DFT results

Task: estimate the DFT-r2SCAN result for tetragonal HfAu$_{5}$Zn$_{4}$ [P4/mmm, tetragonal].
Answer: a-axis length 3.148 Å and unit cell dimension c 16.46 Å

Q: What does DFT-HSE06 give for neutral antisite Nb on the Zr sublattice (NbZr) in a sheet of HfZrNbS$_{6}$ (36-atom cell, from the pure elements) (remark: doubtful: it includes the strain energy of another functional's geometry)?
A: The formation energy E$_{f}$ is 1.5 eV.

Task: estimate the vdW-DF3-opt1 result for a substitutional In impurity at the Sn site (InSn) (site 2 of 3) in trigonal Sn$_{3}$GeS$_{3}$Se$_{5}$ [P3m1, trigonal] (1 in 12) (remark: doubtful: it relaxed to a cell whose proportions differ from the given one's by over 8%).
Answer: energy of substitution 0.3 eV

Q: What does DFT-HSE06 give for neutral antisite Al on the Ti sublattice (AlTi) (site 4 of 5) in trigonal Ti$_{5}$Cu$_{3}$Al$_{2}$ [P3m1, trigonal] (40-atom cell, from the pure elements) (remark: doubtful: it includes the strain energy of another functional's geometry)?
A: The formation energy E$_{f}$ is -1.1 eV.

Q: What does DFT-r2SCAN give for trigonal W$_{2}$MoVTe$_{8}$ [P3m1, trigonal]?
A: The max. atomic spin moment m$_{s}$ is 1.238 μB.

Task: estimate the r2SCAN+SOC result for the (100) surface of Sc5SeS5 [C2/m] (5.5 Å film) (remark: doubtful: it includes the strain energy of another functional's geometry).
Answer: surface energy σ 1.6 J/m2

Task: estimate the DFT-HSE06 result for a substitutional C impurity at the N site (CN) in tetragonal LiUN$_{2}$ [I4$_{1}$/amd, tetragonal] (1 in 16).
Answer: net spin magnetization integrated over the cell 7 μB and max. atomic spin moment m$_{s}$ 0.981 μB

Q: What does DFT-HSE06 give for a substitutional Ge impurity at the S site (GeS) in zinc blende cadmium(II) sulfide (1 in 16) (remark: doubtful: it includes the strain energy of another functional's geometry)?
A: The energy of substitution is 4.3 eV.